Simulation summary

Calculations on pyrite-type platinum diarsenide (at the r2SCAN geometry) with hybrid DFT (HSE06) yield a computed minimum vertical gap between the valence and conduction bands of 1.43 eV.

With DFT (r2SCAN), we obtain for corundum-type Mg₄Ta₂O₉ a crystal cohesive energy of 6.32 eV atom⁻¹.

Calculations on hexagonal cadmium selenide with MS2 yield an E_form of -0.6 eV atom⁻¹. Measurements on it find a formation enthalpy of -136.4 kJ/mol (α, 298.15 K, emf).

Calculations on K2FeGe3Se8 (space group P21) with r²SCAN+rVV10 yield a lattice constant a of 7.405 Å, a lattice parameter b of 12.256 Å, a c of 17.564 Å and a lattice angle β of 97.01 °.

Calculations on rhombohedral cuprous ferrite with revPBE (remark: the highest polar mode's) yield a long-wavelength transverse optical (TO) phonon frequency of 559 1/cm.

With optB88-vdW, we obtain for rock-salt thorium monocarbide (space group Fm-3m, No. 225) an E_form of -0.4 eV atom⁻¹. In the lab, ThC (Fm-3m) shows a formation enthalpy of -126.4 kJ/mol, or -0.655 eV/atom (cubic, 298 K).

With r²SCAN0, we obtain for monoclinic GdCd₄O(BO₃)₃ (space group Cm, No. 8) an E_form of -2.3 eV atom⁻¹.

With DFT (r2SCAN), we obtain for ZnSe (zinc selenide) (geometry optimized at the r²SCAN-D4 level) (remark: of the electrons alone, at long wavelengths) a refr. index of 2.53 and a linear birefringence of 0.000. As measured, it has a refractive index of 2.42 (mid-infrared).